Simulation summary

Compound; Case; Functional; Remark; Result
Fe2P-type palladium silicide; -; PBEsol + Boltzmann transport; the same calculation in r2SCAN missed its lab check; "electron mean free path at 295 K, as ρλ over the phonon-limited resistivity (along a) 10.0 nm; electron mean free path at 295 K, as ρλ over the phonon-limited resistivity (along c) 8.69 nm; current-weighted electron mean free path at 295 K (along a) 10.4 nm; current-weighted electron mean free path at 295 K (along c) 9.44 nm"
aqueous cleavage of the Ge-H bond of GeH(GeH3)2-H (a cluster model of germanium) by OH⁻ with N(CH3)4⁺; microsolvated by 3 additional H2O, c(preassociated etchant) = 1 mol/L, direct path without an adduct; ωB97M-V/SMD//B3LYP-D4; "this method missed its lab check; no saddle was found, so a constrained structure stands in for it"; electronic energy of the first transition state relative to the separated reactants (Ge-O forms and Ge-H breaks) 64.5 kJ/mol